Calculated properties

DFT (PBEsol) predicts that F substituting for N in Zr4BN2 (Cmcm) (1 in 12) has a density of states within about 0.4 eV of the Fermi energy of 0.433 states/eV per atom. HSE06 hybrid DFT gives a Zr-for-Te substitution (site 1 of 3) in monoclinic arsenic(III) telluride (site fraction 1/18) a calculated highest occupied to lowest unoccupied eigenvalue gap of 0.000 eV. r2SCAN meta-GGA predicts that a neutral Pd-on-Te antisite in tetragonal CrPd5Te (P4/mmm, tetragonal) (28-atom supercell) (remark: not the ground state) has a density of states within about 0.4 eV of the Fermi energy of 0.775 states/eV per atom, a spin polarisation of the electronic states near the Fermi level of 46.69 %, a net μ_spin per cell of 12.84 μB and a maximum spin magnetic moment on a single atom of 3.432 μB. r2SCAN meta-GGA gives an Al-for-Mg substitution in cubic Mg6SiO8 (Fm-3m, cubic) (site fraction 1/12) a lattice parameter a of 8.349 Å, an average distance from the dopant site to its 6 nearest neighbors of 1.999 Å and a volume change per atom of 1.539 %. DFT (PBEsol) predicts that orthorhombic Pb2CdSSe2 (Imm2, orthorhombic) (remark: doubtful: the gap is so narrow that the bands may be inverted) has an orientationally averaged effective hole mass (harmonic average) of 0.239 m₀. HSE12s predicts that a Si-for-S substitution (site 1 of 3) in 6H-zinc(II) sulfide (site fraction 1/24) has a calculated highest occupied to lowest unoccupied eigenvalue gap of 0.000 eV. DFT (PBEsol) gives tetragonal Y2Zn2Al (P4/mbm, tetragonal) a density of states within about 0.2 eV of the Fermi energy of 0.882 states/eV per atom, a Hill shear modulus of 36.86 GPa, a VRH-averaged elastic modulus E of 94.37 GPa, an elastic stiffness constant C11 of 114.8 GPa, an elastic stiffness constant C12 of 31.57 GPa and an elastic stiffness constant C13 of 62.70 GPa. r2SCAN meta-GGA gives a neutral Pb-on-S antisite (site 1 of 3) in orthorhombic Pb8S7Se (Cmmm, orthorhombic) (32-atom host supercell, chemical potentials taken from the elemental phases) (remark: doubtful: it includes the strain energy of another functional's geometry) a formation energy of 3.4 eV. DFT (PBEsol) predicts that a neutral Pb vacancy (site 1 of 7) in Pb7SSe2Te4 (P1) (28-atom cell, from the pure elements) has a formation energy of 1.9 eV. r2SCAN meta-GGA predicts that the (10-11) surface of Rh4Co (R-3m) (9.2 Å film) has a density of states within about 0.2 eV of the Fermi energy of 1.327 states/eV per atom, a spin polarisation of the electronic states near the Fermi level of -14.50 % and a maximum spin magnetic moment on a single atom of 2.211 μB. r2SCAN+D3(BJ) predicts that a Se-for-S substitution in 1T-hafnium disulphide (P-3m1, trigonal) (site fraction 1/18) has a lattice parameter a of 3.639 Å, a c of 5.939 Å, an average distance from the dopant site to its 3 nearest neighbors of 2.663 Å and a volume change per atom of 0.819 %. r2SCAN+rVV10 predicts that cubic HfFePtAl (F-43m, cubic) has a density of states within about 0.4 eV of the Fermi energy of 0.507 states/eV per atom, a spin polarisation of the electronic states near the Fermi level of 15.69 % and a maximum spin magnetic moment on a single atom of 1.364 μB. DFT (PBEsol) predicts that tetragonal WOs2Ga (P4/mmm, tetragonal) has a lattice parameter a of 2.968 Å, a c of 6.452 Å, a crystal density of 18.53 g cm⁻³, a ⟨d_NN⟩ of 2.624 Å and an average bond length from Ga to its 8 closest atoms of 2.602 Å. MS-B86bl predicts that hexagonal Y3Ir2In4 (P-6, hexagonal) (remark: doubtful: it includes the strain energy of another functional's geometry) has a ΔH_f of -0.7 eV per atom. DFT-LDA predicts that a Cd-for-Zn substitution (site 5 of 5) in trigonal Mg3Zn5S7Se (P3m1, trigonal) (site fraction 1/15) (remark: doubtful: it includes the strain energy of another functional's geometry) has an energy of substitution of 0.4 eV. DFT (PBEsol) gives a (10-10) slab of hexagonal Mg3Sc3Pd2Au (P-62m, hexagonal) (12.4 Å thick) a γ_surf of 1.3 J/m2. HSE06 hybrid DFT gives a neutral O vacancy defect in tetragonal LiSr2AgO4 (P4/mmm, tetragonal) (32-atom host supercell, chemical potentials taken from the elemental phases) (remark: doubtful: it includes the strain energy of another functional's geometry) a formation energy of 1.7 eV. rVV10 gives Cr substituting for Mo in Ti2WMoTe8 (Pmm2) (1 in 4) a lattice parameter a of 3.679 Å, a unit-cell edge length b of 13.85 Å, a c of 6.441 Å, an average distance from the dopant site to its 6 nearest neighbors of 2.749 Å and a volume change per atom of 0.103 %. HSE06 hybrid DFT predicts that an In-for-Zn substitution in tetragonal Ta2MoZn (P4/mmm, tetragonal) (site fraction 1/8) has an energy of substitution of 0.4 eV. DD-r2SCANH predicts that a neutral Si-on-Al antisite in monoclinic SrAlSiN3 (P2_1, monoclinic) (48-atom supercell) has a calculated highest occupied to lowest unoccupied eigenvalue gap of 0.000 eV. MN15-L predicts that rhombohedral LaCuO3 has a density of states within about 0.4 eV of the Fermi energy of 0.229 states/eV per atom. HSE12s gives Ba4Ge2O (P21/m) a density of states within about 0.4 eV of the Fermi energy of 0.247 states/eV per atom. Experimentally, undoped CdSnP2 (chalcopyrite, I-42d) has a band gap of 1.17 eV. HSE06 hybrid DFT predicts that a Te-for-Cd substitution in chalcopyrite cadmium tin phosphide (I-42d, tetragonal) (site fraction 1/8) has a calculated largest gap near E_F of 0.855 eV and a calculated highest occupied to lowest unoccupied eigenvalue gap of 0.855 eV. PET-OMat-S (machine-learned potential) predicts that the (11-20) surface of Ba2SrZn2Ga2 (R-3m) (4.5 Å film) has a γ_surf of 0.4 J/m2. r2SCAN meta-GGA predicts that a Se-for-Cl substitution in rhombohedral RbNbCl6 (R-3m, rhombohedral) (site fraction 1/24) has a net μ_spin per cell of 1.001 μB and a maximum spin magnetic moment on a single atom of 0.484 μB. PBEsol+DMFT gives a (100) slab of tetragonal TiNi3Al4 (I4/mmm, tetragonal) (5.8 Å thick) a calculated bandgap of 0.0 eV. r2SCAN+SOC predicts that tetragonal Hf2Ga2Al (P4/mbm, tetragonal) has a density of states within about 0.4 eV of the Fermi energy of 0.413 states/eV per atom. SevenNet-0 (machine-learned potential) predicts that a neutral Mg-on-Hf antisite in rhombohedral magnesium hafnate (MgHfO3) (R-3, rhombohedral) (70-atom host supercell, chemical potentials taken from the elemental phases) has a formation energy of 5.4 eV. HSE06 hybrid DFT predicts that Ga substituting for Al in Rb6AlSb3 (P21/m) (1 in 4) has a calculated largest gap near E_F of 0.877 eV and a calculated highest occupied to lowest unoccupied eigenvalue gap of 0.877 eV. HSE06 hybrid DFT gives a (110) slab of tetragonal YZr4Ru5 (P4/mmm, tetragonal) (9.2 Å thick) (remark: doubtful: it includes the strain energy of another functional's geometry) a γ_surf of 2.4 J/m2. r2SCAN meta-GGA gives a (110) slab of cubic LiBa2RuO6 (Fm-3m, cubic) (11.3 Å thick) a density of states within about 0.2 eV of the Fermi energy of 0.396 states/eV per atom, a spin polarisation of the electronic states near the Fermi level of 98.44 % and a maximum spin magnetic moment on a single atom of 0.787 μB. r2SCAN meta-GGA gives a (001) slab of orthorhombic LaZr2Sn (Cmcm, orthorhombic) (6.6 Å thick) (remark: doubtful: it includes the strain energy of another functional's geometry) a γ_surf of 1.4 J/m2.